Computed values

[DFT (PBEsol)] FeSi-type PtAl, (001) face, 7.3 Å film: mean distance to the nearest neighbour = 2.523 Å, distance between the film's outermost nuclei = 5.565 Å, shortest distance between two atoms = 2.487 Å
[DFT (PBE)] In2O3 (Pbcn), (100) surface, 12.0 Å film: electron affinity = 4.9 eV; vs measured: In2O3 (Ia-3): electron affinity 4.45 eV
[DFT (PBEsol)] rock-salt NaF (Fm-3m), neutral Li interstitial, 32-atom cell, F-rich: formation energy = 2.0 eV
[DFT (PBEsol)] KNi₂Se₂ (I4/mmm, no. 139), (100) face, 7.7 Å film: work function = 3.8 eV
[r2SCAN+D3(BJ)] InGaSeTe (R3m, no. 160), Si_Ga defect, 6.25% Si: lattice constant a = 4.050 Å, lattice constant c = 25.25 Å, mean distance from the doped site to its 4 nearest neighbours = 2.592 Å, change in volume per atom = -0.237 %
[DFT (PBEsol)] In₃GaP₄ (Amm2, no. 38), Fe_Ga defect, 1 in 4: lattice constant a = 4.071 Å, lattice constant b = 8.115 Å, lattice constant c = 11.54 Å, mean distance from the doped site to its 4 nearest neighbours = 2.313 Å, change in volume per atom = -0.784 %
[MACE-MPA-0 (machine-learned potential)] hafnon (HfSiO₄): highest zone-centre vibration of the computed cell = 974.6 cm⁻¹
[DFT (r2SCAN)] ScInAl₂O₆ (R3, no. 146), In_Sc⁰ defect, 40-atom cell: mean outward shift of the defect site's first shell of neighbours = 0.040 Å, largest shift of a host atom = 0.061 Å
[AM05] Na₅ReO₆ (C2/m, no. 12), V_Na⁰ defect (site 1 of 3), 36-atom cell, from the pure elements (remark: doubtful: it includes the strain energy of another functional's geometry): formation energy = 3.9 eV
[DFT (PBEsol)] Hf₂CN (R-3m, no. 166), (10-10) face, 4.6 Å film: work function = 4.5 eV
[PBE+D3(BJ)] Mo₂SeTe₃ (Pm, no. 6), 2D slab, 2 layers: cleavage energy = 0.6 J/m2
[r2SCAN+rVV10] HfTiN₂BrCl (Pm, no. 6) (remark: doubtful: it includes the strain energy of another functional's geometry): formation energy = -2.0 eV/atom
[HSE06@PBE] CdZn₂O₃ (Cm, no. 8): calculated widest gap near the Fermi level = 1.785 eV, calculated gap between filled and empty levels = 1.785 eV
[DFT (r2SCAN)] Th3B2C3 (P2/m), O substituting for B, 1 in 8: density of states within about 0.4 eV of the Fermi level = 0.293 states/eV per atom
[DFT (r2SCAN)] GeSi₃ (R3m, no. 160), (11-20) face, 5.8 Å film, hydrogen-capped: ionization energy = 4.9 eV
[DFT (PBE)] AgO (P42/mmc): density of states within about 0.2 eV of the Fermi level = 0.440 states/eV per atom, mean Fermi velocity = 3.612 10⁵ m/s
[DFT (PBE)] C15 HfZn2 (Fd-3m), neutral Hf vacancy, 24-atom cell (remark: doubtful): density of states within about 0.4 eV of the Fermi level = 0.727 states/eV per atom
[PET-OMat-S (machine-learned potential)] AlGa₃As₄ (Pm-3m, no. 221): volume = 19 Å³/atom
[DFT (PBE)] Cs₂IBr (P4/mmm, no. 123), Se_Br defect, 1 in 8: calculated widest gap near the Fermi level = 2.875 eV, calculated gap between filled and empty levels = 0.302 eV
[PBE+D3(BJ)] Mo₃TaS₆Se₂ (P3m1, no. 156), Se_S⁰ defect (site 1 of 6), 36-atom cell: density of states within about 0.4 eV of the Fermi level = 0.181 states/eV per atom
[PW91] BAs (P3m1, no. 156), 2D slab, 1 layer: mean electron effective mass = 0.16 m_e
[DFT (r2SCAN)] WAu₇ (Im-3m, no. 229): formation energy = 0.4 eV/atom
[EAM (force field)] hcp Ag (P6₃/mmc, no. 194), (0001) face, 7.0 Å film: surface energy = 0.9 J/m2; vs measured: Ag (phase not stated): mean surface energy 1.12 J/m² (at melting point)
[PBE0@PBE] Ga₂TeSe (R3m, no. 160), 2D slab, 3 layers (remark: doubtful): ionization energy = 5.0 eV